Computed values

Within r2SCAN, ZnTiF6 (#148) (no spin) is found to have an E_form of -3.29 eV/atom.